DFT results

r2SCAN meta-GGA run on CuNiGaS3 (copper nickel gallium sulfide) [C2221, No. 20] finished: density = 4.41 g/cm³, energy above competing phases = 27 meV/atom, cohesive energy = 3.98 eV/atom
r2SCAN meta-GGA run on TiMoSi2 (titanium molybdenum silicide) [P4/nmm, No. 129] finished: density = 5.79 g/cm³, energy above competing phases = 209 meV/atom, cohesive energy = 5.35 eV/atom, states at Fermi level = 0.46 per eV per atom
r2SCAN+U run on Zn3VO5 (zinc vanadium oxide) [Cmcm, No. 63] finished: density = 5.29 g/cm³, energy above competing phases = 241 meV/atom, states at Fermi level = 0.35 per eV per atom
r2SCAN meta-GGA run on CuHfO3 (copper hafnium oxide) [Pc, No. 7] finished: density = 8.86 g/cm³, energy above competing phases = 67 meV/atom, cohesive energy = 6.28 eV/atom
r2SCAN+rVV10 run on MgGaAt5 [C2/m] finished: density = 6.14 g/cm³, energy above competing phases = 51 meV/atom
r2SCAN+U run on NbV7O8 (niobium vanadium oxide) [C2/m, No. 12] finished: density = 5.89 g/cm³, energy above competing phases = 155 meV/atom
r2SCAN meta-GGA run on CsTiTe2 (cesium titanium telluride) [P-3m1, No. 164] finished: density = 5.29 g/cm³, energy above competing phases = 108 meV/atom, cohesive energy = 3.48 eV/atom
r2SCAN+rVV10 run on Al2WO6 (aluminum tungsten oxide) [P42/mnm, No. 136], treated as non-magnetic finished: density = 6.44 g/cm³, cohesive energy = 6.57 eV/atom
r2SCAN meta-GGA run on SrInRuO5 (strontium indium ruthenium oxide) [C2/m, No. 12] finished: density = 6.11 g/cm³, energy above competing phases = 50 meV/atom, cohesive energy = 4.97 eV/atom
r2SCAN+rVV10 run on Cr2RuSb6 (chromium ruthenium antimonide) [Pmn21, No. 31] finished: density = 7.72 g/cm³, energy above competing phases = 13 meV/atom, cohesive energy = 3.59 eV/atom, states at Fermi level = 0.17 per eV per atom
r2SCAN+rVV10 run on cubic Laves phase NbCo2 finished: density = 9.07 g/cm³, energy above competing phases = 10 meV/atom, cohesive energy = 5.66 eV/atom, states at Fermi level = 0.67 per eV per atom
r2SCAN meta-GGA run on intermetallic Mn2Pd9Cd [P4/mmm, No. 123] finished: density = 10.75 g/cm³, energy above competing phases = 8 meV/atom, cohesive energy = 4.04 eV/atom, states at Fermi level = 0.83 per eV per atom
r2SCAN+rVV10 run on NbPdS3 (niobium palladium sulfide) [Pm, No. 6], treated as non-magnetic finished: density = 5.23 g/cm³, cohesive energy = 4.99 eV/atom, states at Fermi level = 0.346 per eV per atom
r2SCAN meta-GGA run on Ga2NbO5 [P21/m] finished: density = 5.55 g/cm³, energy above competing phases = 256 meV/atom, cohesive energy = 5.40 eV/atom, states at Fermi level = 0.04 per eV per atom
r2SCAN+rVV10 run on HfNi4As4 (hafnium nickel arsenide) [Pm, No. 6] finished: density = 9.11 g/cm³, states at Fermi level = 0.51 per eV per atom
r2SCAN+U run on Cu2O(SeO3) [Cc, No. 9] finished: density = 5.18 g/cm³, energy above competing phases = 65 meV/atom
r2SCAN+rVV10 run on HgZnAs4 (mercury zinc arsenide) [Pc, No. 7] finished: density = 6.30 g/cm³, energy above competing phases = 43 meV/atom, cohesive energy = 2.50 eV/atom
r2SCAN+rVV10 run on MgZnSnSiAs4 [I-4, No. 82] finished: density = 4.61 g/cm³, energy above competing phases = 25 meV/atom, cohesive energy = 3.31 eV/atom
r2SCAN+rVV10 run on WOSe [Pmm2, No. 25] finished: density = 9.38 g/cm³, energy above competing phases = 163 meV/atom, cohesive energy = 5.87 eV/atom, states at Fermi level = 0.11 per eV per atom
r2SCAN meta-GGA run on Ca2TiF6 (calcium titanium fluoride) [P-3m1, No. 164] finished: density = 3.52 g/cm³, energy above competing phases = 28 meV/atom, cohesive energy = 5.46 eV/atom
r2SCAN+rVV10 run on CeScCdH7 (cerium scandium cadmium hydride) [Pm, No. 6] finished: density = 4.96 g/cm³, energy above competing phases = 138 meV/atom, cohesive energy = 3.00 eV/atom, states at Fermi level = 0.11 per eV per atom
r2SCAN meta-GGA run on intermetallic ReRu2Ir5 [P4/mmm, No. 123] finished: density = 19.92 g/cm³, energy above competing phases = 59 meV/atom, cohesive energy = 7.04 eV/atom, states at Fermi level = 1.00 per eV per atom
r2SCAN meta-GGA run on GaRuNbO6 (gallium ruthenium niobium oxide) [P21/c, No. 14] finished: density = 6.13 g/cm³, energy above competing phases = 74 meV/atom, cohesive energy = 5.66 eV/atom
r2SCAN meta-GGA run on MnFeHfN3 (manganese iron hafnium nitride) [Cmc21, No. 36] finished: density = 7.67 g/cm³, energy above competing phases = 107 meV/atom, cohesive energy = 5.62 eV/atom